PBEsol predicts that cubic CsPbCl3 (Pm-3m) has a mean electron mass of 0.25 m_e.